Calculations on SrMg3O4 [Pm-3m] with HSE06 yield an energy of formation of -2.42 eV/atom.

With HSE06, we obtain for YPt6Sb [P4/mmm] an energy of formation of -0.73 eV/atom.

With PBEsol, we obtain for Ag2SiSTe2 [Cmc21] an energy of formation of -0.11 eV/atom.

With MS-PBEl, we obtain for TiNbC2 [Pmm2] an energy of formation of -0.13 eV/atom.